Computed values

bare TiN(100), reaction [C3H7O]* + Ru(EtCp)2 → EtCp* + [C3H7O]Ru(EtCp) (Ru(EtCp)2 = bis(ethylcyclopentadienyl)ruthenium) at a full inhibitor layer of isopropanol (bound by iPrOH → C3H7O* + ½ H2; 5.0 per nm²), 1.78 nm² cell, gas at 10 Pa; transition-state theory on rev-vdW-DF2//r2SCAN+rVV10 (remark: not checked against measurements; from a constrained structure, not a true saddle; its electronic state is in doubt; with estimated vibrations); Arrhenius activation energy of the reaction from the adsorbed state at 250 °C: 8.91 eV; common logarithm of the forward reaction rate coefficient (per second, from the adsorbed state) at 250 °C: -72.3
bare Ru(0001), reaction [C4H9S]* + HfCpCl3 → Cl* + [C4H9S]Hf(C5H5)Cl2 (HfCpCl3 = trichloro(cyclopentadienyl)hafnium) at a full inhibitor layer of butanethiol (bound by BuSH → C4H9S* + ½ H2; 5.7 per nm²), 1.57 nm² cell, gas at 10 Pa; transition-state theory on optB88-vdW//r2SCAN+rVV10 (remark: not checked against measurements; from a constrained structure, not a true saddle; with estimated vibrations); Arrhenius activation energy of the reaction from the adsorbed state at 250 °C: 4.53 eV; common logarithm of the forward reaction rate coefficient (per second, from the adsorbed state) at 250 °C: -31.6; log10 γ (γ = reaction probability per collision) at 250 °C: -44.3
non-crystalline HfO2 with 6.7 surface OH groups per square nanometer, reaction O-H* + Hf(NMe2)4 → O-Hf(NMe2)3* + HNMe2 (Hf(NMe2)4 = tetrakis(dimethylamido)hafnium) at a full inhibitor layer of pyrrole (bound by pyrrole + OH* → C4H4N* + H2O; 3.3 per nm²), surface cell area 1.19 nm², p = 10 Pa; transition-state theory on rev-vdW-DF2//r2SCAN+rVV10 (remark: not checked against measurements; an unconfirmed saddle; one patch of a glass that a learned potential made; with estimated vibrations); Arrhenius activation energy of the reaction from the adsorbed state at 250 °C: 1.07 eV; common logarithm of the forward reaction rate coefficient (per second, from the adsorbed state) at 250 °C: -2.6; log10(k_−1/s⁻¹) for the reverse step at 250 °C: 12.2; log10 γ (γ = reaction probability per collision) at 250 °C: -14.7
methylated amorphous SiO2 (a model of SiOCH), with 2.8 Si-CH3 and 1.4 OH per nm², reaction O-H* + Hf(NMe2)4 → O-Hf(NMe2)3* + HNMe2 (Hf(NMe2)4 = tetrakis(dimethylamido)hafnium) at a full inhibitor layer of (dimethylamino)trimethylsilane (bound by SiMe3(NMe2) + H* → SiC3H9* + C2H7N; 0.7 per nm²), 1.45 nm² cell, gas at 10 Pa; transition-state theory on r2SCAN+rVV10 (remark: not checked against measurements; from a constrained structure, not a true saddle; one patch of a glass that a learned potential made; the slab may have a lower form; the top may be a constrained point on the way into the layer; with estimated vibrations); Arrhenius activation energy of the reaction from the adsorbed state at 250 °C: 0.62 eV; log10(ν / s⁻¹) of the reaction out of the adsorbed state at 250 °C: 9.9; common logarithm of the forward reaction rate coefficient (per second, from the adsorbed state) at 250 °C: 3.9; log10(k_−1/s⁻¹) for the reverse step at 250 °C: -0.9; log10 γ (γ = reaction probability per collision) at 250 °C: -8.0
non-crystalline Al2O3 with 7.2 surface OH groups per square nanometer, reaction O-H* + MoO2Br2 → O-MoO2Br* + HBr at a full inhibitor layer of (dimethylamino)trimethylsilane (bound by SiMe3(NMe2) + H* → SiC3H9* + C2H7N; 2.7 per nm²), less one molecule per cell,, surface cell area 1.11 nm², p = 10 Pa; transition-state theory on optB88-vdW//r2SCAN+rVV10 (remark: not checked against measurements; one patch of a glass that a learned potential made; the slab has a lower form; with estimated vibrations); Arrhenius activation energy of the reaction from the adsorbed state at 400 °C: 0.63 eV; common logarithm of the forward reaction rate coefficient (per second, from the adsorbed state) at 400 °C: 8.5; log10(k_−1/s⁻¹) for the reverse step at 400 °C: 12.0; Arrhenius activation energy of the gaseous product's desorption step, 400 °C: 0.37 eV; base-10 logarithm of the product desorption rate constant in s⁻¹ at 400 °C: 12.0; log10 γ (γ = reaction probability per collision) at 400 °C: 0.0
clean (110) surface of tungsten, reaction TaCl5 → TaCl4* + Cl* at a full inhibitor layer of butanethiol (bound by BuSH → C4H9* + S* + ½ H2; 2.7 per nm²), less one molecule per cell,, surface cell area 1.48 nm², p = 10 Pa; transition-state theory on r2SCAN+rVV10 (remark: not checked against measurements; an unconfirmed saddle; the inhibitors move aside, over an unknown barrier; with estimated vibrations); Arrhenius activation energy of the reaction from the adsorbed state at 400 °C: 0.38 eV; log10(ν / s⁻¹) of the reaction out of the adsorbed state at 400 °C: 13.2; common logarithm of the forward reaction rate coefficient (per second, from the adsorbed state) at 400 °C: 10.4; log10(k_−1/s⁻¹) for the reverse step at 400 °C: 12.2; log10(r_fwd / s⁻¹) per site at 400 °C, reverse reaction neglected: 4.0
non-crystalline Si3N4 with 4.3 surface NH2 and 4.3 surface NH per square nanometer, reaction N-H* + HBpin → N-B(pin)* + H2 (HBpin = pinacolborane), surface cell area 1.16 nm², p = 10 Pa; transition-state theory on HSE06-D3(BJ)//r2SCAN+rVV10 (remark: r2SCAN+rVV10 missed its lab check on sticking probabilities; its edge-sharing tetrahedra may be unusually reactive; one patch of a glass that a learned potential made; the slab has a lower form); Arrhenius activation energy of the reaction from the adsorbed state at 250 °C: 0.90 eV; common logarithm of the forward reaction rate coefficient (per second, from the adsorbed state) at 250 °C: 3.7; log10(k_−1/s⁻¹) for the reverse step at 250 °C: -3.1; log10 γ (γ = reaction probability per collision) at 250 °C: -5.9
bare Mo(110), reaction Mo(PhEt)2 → C16H19Mo* + H* (by C-H scission; Mo(PhEt)2 = bis(ethylbenzene)molybdenum) at a full inhibitor layer of bis(dimethylamino)dimethylsilane (bound by SiMe2(NMe2)2 → SiC6H17N2* + ½ H2; 2.0 per nm²), 1.54 nm² cell, gas at 10 Pa; transition-state theory on rev-vdW-DF2//r2SCAN+rVV10 (remark: not checked against measurements; the inhibitors move aside, over an unknown barrier; with estimated vibrations); Arrhenius activation energy of the reaction from the adsorbed state at 250 °C: 1.17 eV; common logarithm of the forward reaction rate coefficient (per second, from the adsorbed state) at 250 °C: 1.2; log10(k_−1/s⁻¹) for the reverse step at 250 °C: 3.8
clean (111) surface of copper, reaction RuO4 → RuO3* + O* at a full inhibitor layer of acetylacetone (enol) (bound by Hacac → C5H7O2* + ½ H2; 2.7 per nm²), less one molecule per cell,, surface cell area 1.48 nm², p = 10 Pa; transition-state theory on rev-vdW-DF2//r2SCAN+rVV10 (remark: not checked against measurements; with estimated vibrations); Arrhenius activation energy of the reaction from the adsorbed state at 250 °C: 0.71 eV; common logarithm of the forward reaction rate coefficient (per second, from the adsorbed state) at 250 °C: 6.3; log10(k_−1/s⁻¹) for the reverse step at 250 °C: 11.8; log10(r_fwd / s⁻¹) per site at 250 °C, reverse reaction neglected: 4.2
non-crystalline Ta2O5 with 4.7 surface OH groups per square nanometer, reaction O-H* + MoCl5 → O-MoCl4* + HCl at a full inhibitor layer of acetylacetone (enol) (bound by Hacac + OH* → C5H7O2* + H2O; 3.1 per nm²), less one molecule per cell,, surface cell area 1.27 nm², p = 10 Pa; transition-state theory on r2SCAN+rVV10 (remark: not checked against measurements; one patch of a glass that a learned potential made; the slab has a lower form; with estimated vibrations); Arrhenius activation energy of the reaction from the adsorbed state at 400 °C: 0.67 eV; log10(ν / s⁻¹) of the reaction out of the adsorbed state at 400 °C: 13.2; common logarithm of the forward reaction rate coefficient (per second, from the adsorbed state) at 400 °C: 8.2; log10(k_−1/s⁻¹) for the reverse step at 400 °C: 6.6; log10 γ (γ = reaction probability per collision) at 400 °C: 0.0